DFT results

| crystal | symmetry | case | method | remark | result | experiment |
|---|---|---|---|---|---|---|
| MgZnGaSbN$_{4}$ | Pc | nitrogen vacancy defect | a hydrogen-like model (on r2SCAN's band mass) | a hydrogen-like estimate | E$_{C}$ − E$_{D}$ (DD-RSH-CAM) 0.02 eV; DD-RSH-CAM depth of the deepest anion vacancy defect level, measured from the nearer of the VBM and CBM 0.02 eV | - |
| KIn$_{3}$Cr$_{2}$V$_{2}$Cl$_{12}$ | C2 | - | r2SCAN | - | magnetic moment per atom 0.0 μB/atom | - |
| KZr$_{5}$Se$_{6}$ | P$\bar{6}$m2 | - | PBEsol | - | shear modulus μ 56 GPa; elastic modulus 139 GPa | - |
| GaAlSe3 | Pnma | - | HSE06 | - | computed E$_{g}$ (direct) 2.82 eV | - |
| ordered CoGa$_{0.5}$Al$_{0.5}$ | Fm$\bar{3}$m | - | HSE06 | - | computed electronic band gap 0.0 eV | - |
| CoRhO$_{3}$ | R3c | - | r2SCAN+U | - | largest atom-resolved magnetic moment 2.31 μ_B; saturation magnetization 0.46 T; abs((N_↑ − N_↓)/(N_↑ + N_↓)) at E$_{F}$ 100 %; ferromagnetic stabilization energy relative to the lowest competing magnetic order 40 meV per magnetic atom | - |
| (100)-oriented Sn$_{3}$O$_{4}$ surface | P2$_{1}$/c | - | r2SCAN+rVV10 | - | ionisation energy 5.3 eV | - |
| NaCdAlS$_{3}$ | Cc | - | r2SCAN+rVV10 | - | formation energy -1.2 eV per atom | - |
| TiNb2N4 | P63/mmc | (0001) surface | r2SCAN | - | vacuum work function 6.6 eV | - |
| (01$\bar{1}$2)-oriented LiPd$_{2}$Al$_{3}$ surface | P$\bar{3}$m1 | slab: large | learned potential, on a structure that it relaxed and DFT didn't | - | machine-learning force field (MLFF) adsorption energy ΔE$_{ads}$ of O at a geometry relaxed only with the MLFF -2.76 eV | - |
| Sc$_{5}$As$_{3}$ | Pnma | - | r2SCAN | - | γ (most stable face and termination) 1.11 J/m²; work function ϕ of the energetically favoured termination of the easiest-to-form crystal face 3.59 eV | - |
| spinel ZnGa$_{2}$O$_{4}$ | Fd$\bar{3}$m | oxygen-site fluorine | a hydrogen-like model (on r2SCAN's band mass) | a hydrogen-like estimate | HSE06 energy separation between the deepest defect level and the nearest band edge 0.03 eV; impurity donor depth below the bottom of the conduction band with the HSE06 hybrid functional 0.03 eV | - |
| YCuO$_{3}$ | C2 | - | r2SCAN+U | - | volume per atom 12 A^3/atom | - |
| GdTiSiO5 | P-1 | - | r2SCAN+U | - | largest atom-resolved magnetic moment 6.83 μ_B; saturation magnetization 0.00 T; ferromagnetic stabilization energy relative to the lowest competing magnetic order -11 meV per magnetic atom | - |
| Sr$_{2}$Cd(PO$_{4}$)$_{2}$ | R3 | - | r2SCAN | - | hydrogenic donor ionization energy E$_{D}$ 52.91 meV; effective Bohr radius of a hydrogenic donor 8.8 Å; static dielectric constant for point-charge screening 16.8 | - |
| Cd$_{5}$(OH)S$_{4}$Cl | P2$_{1}$/m | - | HSE06+D3 | - | computed electronic band gap 2.4 eV | - |
| Fe4BP2 | I4/mcm | compare: mixture | PBEsol | - | electronic band gap from the PBE functional revised for solids (PBEsol) 0.00 eV | - |
| (11$\bar{2}$0)-oriented NaHgAs$_{7}$O$_{18}$ surface | R3m | - | r2SCAN+rVV10 | - | E$_{surf}$ 1.1 J/m² | - |
| Pd$_{2}$Al$_{5}$ | I4/mmm | - | PBEsol | - | magnetic moment per atom 0.0 μB/atom | - |
| Tm$_{2}$Be$_{2}$O$_{5}$ | P$\bar{1}$ | - | r2SCAN | 4f levels left out | computed electronic band gap 4.6 eV | - |
| half-Heusler ScPtSb | F-43m | - | HSE06 | - | computed E$_{g}$ (direct) 1.40 eV | - |
| LaPtIn2 | Cmcm | (010) surface | r2SCAN | - | vacuum work function 3.1 eV | - |
| Cd$_{14}$GeSe$_{16}$ | I$\bar{4}$2m | - | r2SCAN+rVV10 | - | ρ 5.54 g/cm³; energy above the convex hull of competing phases 45 meV atom⁻¹; cohesive energy of the solid 2.77 eV per atom | - |
| (101)-oriented Ag$_{2}$CuPSe$_{4}$ surface | I$\bar{4}$ | - | r2SCAN+rVV10 | - | E$_{surf}$ 0.4 J/m² | - |
| CaI$_{2}$ | P$\bar{3}$m1 | - | HSE06 | - | computed electronic band gap 4.5 eV | band gap = 6.0 eV |
| CoAl3Si2O10 | Pca21 | - | HSE06 | - | computed electronic band gap 4.2 eV | - |
| Ti$_{10}$O$_{13}$ | C2/m | - | r2SCAN+U | - | formation energy -2.9 eV per atom | - |
| CaBiMgTaO6 | P21 | - | r2SCAN | - | computed electronic band gap 4.1 eV | - |
| Ti$_{3}$W$_{2}$NiCu$_{3}$ | I4mm | - | r2SCAN | - | square root of the Fermi-surface average of v_F² 3.77 10⁵ m/s | - |
| MoSn$_{15}$Ge$_{31}$Si$_{16}$N | P1 | - | r2SCAN | the magnetic order is undecided | largest atom-resolved magnetic moment 1.09 μ_B; saturation magnetization 0.01 T; abs((N_↑ − N_↓)/(N_↑ + N_↓)) at E$_{F}$ 10 %; ferromagnetic stabilization energy relative to the lowest competing magnetic order 0.0 meV per magnetic atom | - |
| Ca8Hf3GeO16 | P21/m | - | HSEsol | - | volume per atom 13 A^3/atom | - |
| Y2Re3Ir | R-3m | - | r2SCAN | - | ρ 13.96 g/cm³; energy above the convex hull of competing phases 52 meV atom⁻¹; cohesive energy of the solid 6.71 eV per atom; density of states at the Fermi energy 0.90 per eV per atom | - |